First-principles data

Compound  Symmetry  Case  Theory  Lowest optical phonon at the zone centre (negative if imaginary) [cm⁻¹]
Ti$_{6}$O  P$\bar{3}$1m, trigonal  ε$_{biax}$ = +2% in the (11$\bar{2}$0) plane, all other strains zero  SevenNet-l3i5 (machine-learned potential)  126.6